Computed values

Calculations on a (001) film of TiSi2 (about 8 Å thick, with Zr for the outermost Ti) with GGA-PBEsol yield an average nearest-neighbor distance ⟨dNN⟩ of 2.549 angstrom, a geometric thickness (center to center of the outermost atoms) of 6.854 angstrom and a first-neighbor distance from a substitutional site to the film's host atoms of 2.722 angstrom.
Calculations on a (110)-oriented Pb2SSe surface [P4/mmm] (9.0 Å film) with GGA-PBEsol yield an average nearest-neighbor distance ⟨dNN⟩ of 2.909 angstrom, a height difference between the highest and lowest nuclei in the film of 5.994 angstrom and a separation of the closest pair of atoms of 2.823 angstrom.
With r2SCAN+D3(BJ), we obtain for a two-dimensional crystal of Hf2SnS6 [C2/m] (1 layer) an average nearest-neighbor distance ⟨dNN⟩ of 2.521 angstrom, a geometric thickness (center to center of the outermost atoms) of 3.041 angstrom, a unit cell dimension a of 3.630 angstrom and a cell length b of 19.00 angstrom.
Calculations on the (11-20) surface of L11 PtCu [R-3m] (5.5 Å film) with GGA-PBE yield an average nearest-neighbor distance ⟨dNN⟩ of 2.594 angstrom, a height difference between the highest and lowest nuclei in the film of 4.015 angstrom and a separation of the closest pair of atoms of 2.577 angstrom.